Calculated properties

Re3N (No. 187) by HISS -> cell volume per atom 11.9 Å³ per atom
PdNiAuIn (No. 47) by HSE06 -> formation energy per atom -0.33 eV/atom
HfZrNbTe6 (No. 156), -1.6% biaxial strain in the (0001) plane by rVV10 -> cell volume per atom 29.5 Å³ per atom
InGa3Sb2As2 (No. 160) by LDA -> cell volume per atom 26.3 Å³ per atom